Calculated properties

Q: What does transition-state theory on optB88-vdW//r²SCAN+rVV10 give for the reaction O-[C4H12NSi]* + Hf(NMe2)4 → O-Hf(NMe2)3* + [C4H12NSi]NMe2* (Hf(NMe2)4 = tetrakis(dimethylamido)hafnium) at a full inhibitor layer of bis(dimethylamino)dimethylsilane (bound by SiMe2(NMe2)2 + H* → SiC4H12N* + C2H7N; 2.0 per nm²), less one molecule per cell, on a-TiO2 slab with 4.1 surface OH per nm² (A = 1.46 nm², P = 10 Pa) (remark: not checked against measurements; from a constrained structure, not a true saddle; one patch of a glass that a learned potential made; the product can fall back, so it assumes a further step that takes 1 s; the true top may be higher; with estimated vibrations)?
A: The log10(net TOF / s⁻¹) at 150 °C, without competing reactions is -8.2, the log10(net TOF / s⁻¹) at 250 °C, without competing reactions is -5.5 and the log10(net TOF / s⁻¹) at 350 °C, without competing reactions is -7.1.

Task: estimate the transition-state theory on ωB97M-V//r²SCAN+rVV10 result for the reaction Ru(C5H5)* + H2 → RuH* + CpH on hydroxylated monoclinic ZrO2(-111), with 4.5 bridging OH per nm², carrying the product of O-H* + RuCp2 → O-Ru(C5H5)* + CpH (A = 1.33 nm², P = 10 Pa) (remark: not checked against measurements; a lower path may exist; the precursor's own reaction is doubtful; the product can fall back, so it assumes a further step that takes 1 s; with estimated vibrations).
Answer: log10(net TOF / s⁻¹) at 150 °C, without competing reactions -25.5, log10(net TOF / s⁻¹) at 250 °C, without competing reactions -20.1, log10(net TOF / s⁻¹) at 350 °C, without competing reactions -16.6 and log10(net TOF / s⁻¹) at 450 °C, without competing reactions -15.4

Task: estimate the transition-state theory on HSE06-D3(BJ)//r²SCAN+rVV10 result for the reaction [C2H3O2]* + Ti(NMe2)4 → NMe2* + [C2H3O2]Ti(NMe2)3 (Ti(NMe2)4 = tetrakis(dimethylamido)titanium) at a full inhibitor layer of acetic acid (bound by AcOH + OH* → C2H3O2* + H2O; 3.4 per nm²) on amorphous SiO2 with 4.1 OH per nm² (1.45 nm² cell, gas at 10 Pa) (remark: not checked against measurements; from a constrained structure, not a true saddle; one patch of a glass that a learned potential made; the separated products may be too high; the slab has a lower form; with estimated vibrations).
Answer: log10(net TOF / s⁻¹) at 150 °C, without competing reactions -8.8, log10(net TOF / s⁻¹) at 250 °C, without competing reactions -8.4 and log10(net TOF / s⁻¹) at 350 °C, without competing reactions -8.1

Q: What does transition-state theory on ωB97M-V//r²SCAN+rVV10 give for the reaction Si-H* + Ru(dmbd)(CO)3 → Si-Ru(CO)3(dmbd·H)* (Ru(dmbd)(CO)3 = tricarbonyl(2,3-dimethylbutadiene)ruthenium) on Si(100)-(2×1) with H-Si-Si-H surface dimers (one H per dimer atom) (A = 1.18 nm², P = 10 Pa) (remark: r2SCAN+rVV10 missed its lab check on sticking probabilities; the product can fall back, so it assumes a further step that takes 1 s; the saddle may be that of another motion)?
A: The log10(net TOF / s⁻¹) at 150 °C, without competing reactions is -13.0, the log10(net TOF / s⁻¹) at 250 °C, without competing reactions is -11.1, the log10(net TOF / s⁻¹) at 350 °C, without competing reactions is -11.2 and the log10(net TOF / s⁻¹) at 450 °C, without competing reactions is -11.5.

Task: estimate the transition-state theory on rev-vdW-DF2//r²SCAN+rVV10 result for the reaction O-H* + Ru(EtCp)2 → O-Ru(EtCp)* + EtCpH (Ru(EtCp)2 = bis(ethylcyclopentadienyl)ruthenium) at a full inhibitor layer of acetic acid (bound by AcOH + OH* → C2H3O2* + H2O; 5.4 per nm²) on a-Al2O3 slab with 7.2 surface OH per nm² (A = 1.11 nm², P = 10 Pa) (remark: not checked against measurements; crowded by its periodic images; from a constrained structure, not a true saddle; one patch of a glass that a learned potential made; the final products' energy is unknown; the reference layer relaxed to a lower form; the slab has a lower form; with estimated vibrations).
Answer: log10(net TOF / s⁻¹) at 150 °C, without competing reactions -68.1, log10(net TOF / s⁻¹) at 250 °C, without competing reactions -55.6 and log10(net TOF / s⁻¹) at 350 °C, without competing reactions -47.0

Q: What does transition-state theory on r²SCAN+rVV10 give for the reaction CHO2* → H* + CO2 at a full inhibitor layer of HCOOH (bound by HCOOH → CHO2* + ½ H2; 6.7 per nm²) on bare copper(111) (1.48 nm² supercell) (remark: this method missed its lab check on layers' densities and losses; a higher saddle may lie on the way; other bonds change too)?
A: The log10(net TOF / s⁻¹) at 150 °C, without competing reactions is 3.9, the log10(net TOF / s⁻¹) at 250 °C, without competing reactions is 5.8, the log10(net TOF / s⁻¹) at 350 °C, without competing reactions is 7.1 and the log10(net TOF / s⁻¹) at 450 °C, without competing reactions is 8.0.

Task: estimate the transition-state theory on r²SCAN+rVV10 result for the reaction MoO2Cl2 → MoO2Cl* + Cl* at a full inhibitor layer of methanethiol (bound by MeSH → CH3S* + ½ H2; 7.8 per nm²), less one molecule per cell, on bare Mo(110) (1.54 nm² cell, gas at 10 Pa) (remark: not checked against measurements; a product has no bond to the surface, and might desorb; its electronic state is in doubt; the product can fall back, so it assumes a further step that takes 1 s; with estimated vibrations).
Answer: log10(net TOF / s⁻¹) at 250 °C, without competing reactions -17.8, log10(net TOF / s⁻¹) at 400 °C, without competing reactions -13.9 and log10(net TOF / s⁻¹) at 550 °C, without competing reactions -11.4

Q: What does transition-state theory on ωB97M-V//r²SCAN+rVV10 give for the reaction C2H2N3* + H* → triazole at a full inhibitor layer of 1,2,4-triazole (bound by triazole + OH* → C2H2N3* + H2O; 4.2 per nm²) on a-HfO2 slab with 6.7 surface OH per nm² (1.19 nm² supercell) (remark: r2SCAN+rVV10 missed its lab check on layers' densities and losses; one patch of a glass that a learned potential made; other bonds change too; the loss may only thin the layer)?
A: The log10(net TOF / s⁻¹) at 150 °C, without competing reactions is -6.1, the log10(net TOF / s⁻¹) at 250 °C, without competing reactions is -1.4, the log10(net TOF / s⁻¹) at 350 °C, without competing reactions is 1.7 and the log10(net TOF / s⁻¹) at 450 °C, without competing reactions is 3.9.